Simulation summary

According to WC, a neutral In-on-As antisite (site 1 of 4) in In5As4Sb (Cm) (30-atom cell, from the pure elements) (remark: doubtful: it includes the strain energy of another functional's geometry) has an energy of formation of 1.97 eV.
According to GGA-PBE, the cadmium mercury sulfide Cd<sub>4</sub>HgS<sub>5</sub> (I-4m2, No. 119) has a formation energy of -0.53 eV per atom.
At the SevenNet-l3i5 (machine-learned potential) level, the (010) facet of titanium niobium oxide TiNbO<sub>4</sub> (Cmmm, No. 65) (film 3.4 angstroms in thickness) shows a specific surface energy of 0.88 J/m².
According to GGA-PBEsol, the iron cobalt boride FeCoB (Ima2, No. 46) (in-plane biaxial strain of +1.5%, (001)-oriented, i.e. {100} in the tetragonal setting) has a DOS within ~0.4 eV of E<sub>F</sub> of 0.816 states/eV per atom, a spin polarization near the Fermi level of -32.04 % and a largest atomic spin magnetic moment of 1.937 Bohr magnetons.
According to GGA-PBE, Al<sub>5</sub>P<sub>3</sub>Sb<sub>2</sub> (C2, No. 5) has an average volume per atom of 24.1 A^3/atom.
At the PBE0@PBE level, monoclinic aluminium niobate shows a calculated E<sub>gap</sub> of 6.24 eV.
At the GGA-PBE level, the CuAl2-type Ta<sub>2</sub>Ni (101) surface (I4/mcm, No. 140) (film 5.8 angstroms in thickness) shows an average nearest-neighbor distance of 2.541 Å, a separation of the film's two opposite outermost atomic planes of 4.145 Å and a shortest nearest-neighbor distance of 2.473 Å.
At the r²SCAN level, the In<sub>2</sub>NAs (11-20) surface (P3m1, No. 156) (film 7.7 angstroms in thickness) shows an ionization potential of 5.11 eV.
At the GGA-PBEsol level, the (11-20) facet of titanium tantalum carbide TiTaC<sub>2</sub> (R-3m, No. 166) (film 6.2 angstroms in thickness) shows an average nearest-neighbor distance of 2.059 Å, a separation of the film's two opposite outermost atomic planes of 4.760 Å and a shortest nearest-neighbor distance of 1.999 Å.
According to r²SCAN, the (100) facet of Ag-Cu-Al compound AgCuAl (I4mm, No. 107) (film 14.2 angstroms in thickness) has a vacuum work function of 4.09 eV.
At the HSE level, gallium(III) arsenide (GaAs) shows a calculated largest gap near E<sub>F</sub> of 1.426 eV and a calculated HOMO-LUMO energy gap ΔE<sub>HL</sub> of 1.426 eV. Measurements on it find a band gap of 1.35 eV (direct).
At the PBE+U level, the tetragonal rutile vanadium(IV) oxide (100) surface (film 6.9 angstroms in thickness) (remark: doubtful) shows a DOS within ~0.2 eV of E<sub>F</sub> of 0.563 states/eV per atom.
According to GGA-PBEsol, a two-dimensional structure of 6R-tantalum(IV) sulfide (R3m, No. 160) (thickness of 4 layers) has a DOS within ~0.2 eV of E<sub>F</sub> of 0.576 states/eV per atom.
At the r2SCAN+rVV10 level, the cesium silver gold oxide Cs<sub>2</sub>AgAuO<sub>2</sub> (Fmmm, No. 69) shows a bulk modulus K of 28 GPa.
According to GGA-PBE, the (11-20) facet of Au-Ag compound Au<sub>2</sub>Ag (P-3m1, No. 164) (film 5.8 angstroms in thickness) (remark: doubtful: it includes the strain energy of another functional's geometry) has a specific surface energy of 0.89 J/m².
According to GGA-PBEsol, a neutral Co-on-P antisite in LiCoPO4 (I-4) (35-atom cell) (remark: doubtful) has a total magnetic moment per cell of 15 Bohr magnetons and a largest atomic spin magnetic moment of 2.561 Bohr magnetons.
According to SevenNet-l3i5 (machine-learned potential), AgCuAl2O4 (P-6m2) has a formation energy of -2.02 eV per atom.
According to r²SCAN, a two-dimensional structure of SnGeSeTe (Pmc2<sub>1</sub>, No. 26) (1 layer thick) (remark: doubtful) has an EA of 3.28 eV.
According to SevenNet-0 (machine-learned potential), a neutral Se-on-Te antisite (next to 1 Cd and 3 Hg) in CdHg2SeTe2 (P3m1) (24-atom cell, from the pure elements) has an energy of formation of -0.09 eV.
At the GGA-PBE level, GeSiO<sub>4</sub> (P2<sub>1</sub>, No. 4) shows a shortest nearest-neighbor distance of 1.613 Å.
According to GGA-PBE, a sheet of PtS2 (P-3m1) (2 layers) has a calculated smallest valence-to-conduction band gap at the same k-point of 1.202 eV.
According to LDA, the CSi<sub>4</sub> (110) surface (C2/m, No. 12) (film 7.1 angstroms in thickness) (remark: doubtful: it includes the strain energy of another functional's geometry) has a specific surface energy of 1.20 J/m².
At the HSE level, the α-cristobalite-like carbon dioxide (001) surface (film 4.2 angstroms in thickness) shows a calculated E<sub>gap</sub> of 7.32 eV.
According to AM05, the (110) facet of Fe-Co-Ni compound FeCo<sub>2</sub>Ni<sub>3</sub> (P4mm, No. 99) (film 3.5 angstroms in thickness) has a magnetic moment per atom of 1.44 μB per atom.
At the rVV10 level, a two-dimensional structure of beta-magnesium dichloride (thickness of 3 layers) shows an energy of cleavage of 0.24 J/m².
At the PBE+D3(BJ) level, the neutral W vacancy in WSSe (P-3m1, No. 164) (24-atom host supercell, chemical potentials taken from the elemental phases) shows an energy of formation of 5.33 eV.
According to GFN1-xTB (tight binding), Al<sub>2</sub>GaBAs<sub>4</sub> (P-42m, No. 111) has an average volume per atom of 19.8 A^3/atom.
At the MACE-MPA-0 (machine-learned potential) level, the Fe-Pt-Ni compound Fe<sub>3</sub>PtNi<sub>2</sub> (C2/m, No. 12) (remark: without LO-TO splitting) shows a highest-frequency Γ mode without LO–TO splitting of 235 cm⁻¹.
According to SevenNet-0 (machine-learned potential), the (100) facet of Fe-Co compound FeCo<sub>3</sub> (P2/m, No. 10) (film 8.4 angstroms in thickness) has a specific surface energy of 2.36 J/m².
According to RPBE+D3, Si<sub>2</sub>SeS<sub>3</sub> (Cm, No. 8) has an average electron effective mass of 0.86 m_0.
According to GGA-PBEsol, the Cs-Ag-Bi compound Cs<sub>2</sub>AgBi (Cmcm, No. 63) has a formation energy of -0.41 eV per atom.
At the LDA level, the HfNbCN (11-20) surface (R3m, No. 160) (film 9.6 angstroms in thickness) (remark: doubtful: it includes the strain energy of another functional's geometry) shows a specific surface energy of 3.23 J/m².